DFT results

Compound  Symmetry  Functional  Volume [Å³ per atom]
ordered Ti₀.₂₅Zr₀.₇₅S₂  R3̄m, No. 166  DFT (PBEsol)  21.7
InGa₂As₃  Imm2, No. 44  SevenNet-0 (machine-learned potential)  25.6
HfTa₂Si₉C₁₂  P31m, No. 157  PET-OMat-S (machine-learned potential)  11.6
In5As3Sb2  I-4m2  PET-OMAD-S (machine-learned potential)  30.7